C (Fd$\bar{3}$m), (111)-oriented surface, 16.5 Å film, hydrogen-capped by LAK -> valence band maximum below the vacuum level 3.53 eV
Al4SiO8 (C2/m), (001) surface, 14.8 Å film by PBEsol -> E$_{surf}$ 1.87 J/m²
ruthenium nickel germanide (RuNiGe$_{2}$) (Pmc2$_{1}$) by MACE-MPA-0 (machine-learned potential) -> isotropic shear modulus μ (Hill approximation) 70.65 GPa, Hill-averaged Young's modulus 180.8 GPa, ν$_{H}$ 0.279, aggregate compressional wave velocity V$_{P}$ 5.122 km/s, polycrystalline shear wave velocity 2.834 km/s, elastic Debye temperature θ$_{D}$ 386.4 K
ordered Mg$_{0.5}$Cd$_{0.5}$Cl$_{2}$, 2D sheet by HSE06@PBE -> E$_{vac}$ − E$_{CBM}$ 3.15 eV
ZnCdO2 (P-4m2) by PBEsol -> elastic Debye temperature θ$_{D}$ 279.6 K
NiZnAl$_{4}$ intermetallic (I422), (100)-oriented surface, 9.1 Å film by MACE-MPA-0 (machine-learned potential) -> E$_{surf}$ 0.99 J/m²
tetragonal WSi$_{2}$ (I4/mmm) by PBEsol -> length of lattice vector a 3.202 angstrom, c-axis lattice parameter 7.818 angstrom, density 9.945 g cm⁻³, nearest-neighbor distance averaged over all atoms 2.596 angstrom, shortest nearest-neighbor distance 2.589 angstrom [experiment: a = 3.211 Å (tetragonal), density 9.88 g/cm³ (tetragonal MoSi2 type)]
Al4PAs3 (Cm) by HSE06@PBE -> computed E$_{gap}$ 2.12 eV
ordered Ge$_{0.5}$Si$_{0.5}$O$_{2}$ (Pmn2$_{1}$), (100)-oriented surface, 6.9 Å film by PBE0@PBE -> valence band maximum below the vacuum level 8.63 eV
ordered Sc$_{0.75}$In$_{0.25}$N (R$\bar{3}$m), Pb$_{In}$ defect, 1 in 4 by PBEsol -> length of lattice vector a 3.210 angstrom, c-axis lattice parameter 31.28 angstrom, mean dopant-site bond length (CN = 6) 2.317 angstrom, volume change per atom 0.803 %
purple plague (AuAl2) (Fm-3m), (111) surface, 6.9 Å film by r²SCAN -> DOS near E$_{F}$ (about ±0.2 eV) 0.567 states/eV per atom
magnesium zinc tin oxide (MgZnSn$_{2}$O$_{6}$) (R3) by r²SCAN -> volume per atom 11.3 Å³/atom
Sc8InGaAl2N12 (P-1) by rev-vdW-DF2 -> computed largest energy gap near the Fermi level 0.752 eV, computed highest occupied to lowest unoccupied eigenvalue gap 0.752 eV
ScAlAs2 (R-3m) by optB86b-vdW -> DOS near E$_{F}$ (about ±0.2 eV) 0.188 states/eV per atom, Fermi velocity averaged over the Fermi surface 4.677 10⁵ m/s
WMoS2Te2 (Cm), Sb substituting for Mo, 1 in 6 by r²SCAN+rVV10 (remark: doubtful: it includes the strain energy of another functional's geometry) -> substitutional energy 4.69 eV
Ta2W3Mo (Cmm2), (010) surface, 6.8 Å film by EAM (force field) -> E$_{surf}$ 2.29 J/m²
scandium indium oxide (ScInO$_{3}$) (Pna2$_{1}$) by MACE-MPA-0 (machine-learned potential) -> formation energy per atom -2.65 eV atom⁻¹
MgLa$_{2}$Ni$_{2}$ intermetallic (P4/mbm) by PBEsol -> length of lattice vector a 7.490 angstrom, c-axis lattice parameter 3.862 angstrom [experiment: a = 7.645 Å (Mo2FeB2 type)]
chalcopyrite CuAlS$_{2}$ (I$\bar{4}$2d), (110)-oriented surface, 3.8 Å film by PBE -> E$_{surf}$ 0.38 J/m²
α-MoSi2 (I4/mmm), (001) surface, 3.9 Å film by PBE -> nearest-neighbor distance averaged over all atoms 2.493 angstrom, film thickness measured between the outermost atomic centers 2.448 angstrom, shortest nearest-neighbor distance 2.448 angstrom
W$_{2}$Co$_{3}$Ir intermetallic (R$\bar{3}$m) by PBEsol -> formation energy per atom -0.02 eV atom⁻¹
Ge3 S1 Se1 Te1 (Cm), (010)-oriented surface, 7.9 Å film by HSE06@PBE -> computed direct band gap 1.255 eV
ordered ZnSe$_{0.5}$Te$_{0.5}$ (P3m1) by PW91 -> average electron effective mass 0.08 mₑ
CuAu-ordered GaSb$_{0.5}$As$_{0.5}$, neutral Ga$_{Sb}$ defect, 32-atom cell, from the pure elements by PET-OMAD-S (machine-learned potential) -> formation enthalpy 1.17 eV